Ca(Al) in α-Al2O3 (charge +2, spin 3/2, about C3 symmetry, nucleus: Al with 6 O at 1.80 to 2.04 Å, 2.0 Å from the atom with the most spin, mean of 3 alike) was studied in DFT-HSE06 (remark: the ground state is unsure; the isotropic part lacks core polarization), where its smallest-magnitude principal component of A(²⁷Al) equals -4.83 MHz, its intermediate-magnitude principal value of the ²⁷Al hyperfine tensor equals -5.05 MHz and its principal ²⁷Al hyperfine coupling of largest magnitude equals -5.59 MHz.

Within BEEF-vdW on rev-vdW-DF2 geometries, an ordered monolayer of the alkyne C20H38 (Si-H* + R-C≡CH → Si-CH=CHR*, R = octadecyl) on Si(110), with one H on each top Si atom (4.79 molecules per nm², 2 per cell) (remark: this kind of calculation missed its lab check; such changes were mostly too negative) is found to have a coating-induced vacuum level shift without band bending of -0.96 eV.

Ca on Hf's site next to N on O's site in monoclinic HfO2 in P21/c (charge +3, at a 3-fold site of O, C1 symmetry, local vibrational mode: the highest of 2) was studied in RPBE at r²SCAN's lattice (remark: its lab check passed, but had no case like this; the structure may be metastable in r2SCAN), where its harmonic vibrational frequency (96-site supercell, single k-point) equals 969 cm^-1.

The reaction 1/2 S2(g) → S(surface) on initially bare Ag(111), after adsorbing 10.4 S per nm² (0.86 nm² cell) was studied in rev-vdW-DF2//r²SCAN+rVV10 (remark: r2SCAN+rVV10 missed its lab check; a rebuilt layer, which a real surface needn't reach), where its mean energy change of the reaction on going from zero to this coverage equals -1.07 eV and its coverage-averaged reaction energy, 7.0 nm⁻² → this coverage equals -0.88 eV.